| crystal | symmetry | theory | calculated bandgap [eV] |
|---|---|---|---|
| InSnF3 | P4/nmm | DFT-r2SCAN | 3.43 |